DFT (LDA) predicts that Mo$_{3}$VS$_{2}$Te$_{6}$ (Pmm2) (+3% equibiaxial strain in (010)) has a density of states within about 0.4 eV of the Fermi level of 0.410 states/eV per atom, an energy relative to the unstrained cell of 19.89 meV/atom and a mean in-plane stress, positive in tension of 4.468 GPa.
r²SCAN+rVV10 gives ordered Ta$_{1.6}$Nb$_{0.4}$Si (C2/m) (remark: doubtful: the cells may differ in a second way, such as a distortion that only some of them made, so their differences needn't come from the stated change) a density of states within about 0.4 eV of the Fermi level of 0.408 states/eV per atom.
DFT (PBEsol) predicts that Hf2ZrCN2 (C2/m) (Immm order) has a density of states within about 0.4 eV of the Fermi level of 0.259 states/eV per atom and an energy relative to the Imm2 order of 0.983 meV/atom.
optB88-vdW gives Ge$_{9}$Si$_{2}$C$_{5}$ (Pm) (12 GPa) a density of states within about 0.4 eV of the Fermi level of 0.250 states/eV per atom.
LAK predicts that IrCo3Si8 (R-3m) (at 4 GPa) has a density of states within about 0.4 eV of the Fermi level of 0.307 states/eV per atom.
DFT (PBEsol) predicts that Mg2GeO2Te2 (Cm) has a density of states within about 0.4 eV of the Fermi level of 0.099 states/eV per atom.
DFT (PBEsol) gives WNiSi (Amm2) (3 GPa) a density of states within about 0.4 eV of the Fermi level of 0.586 states/eV per atom.
DFT (PBE) predicts that ZrTa2MoSi8 (C222) has a density of states within about 0.4 eV of the Fermi level of 0.370 states/eV per atom.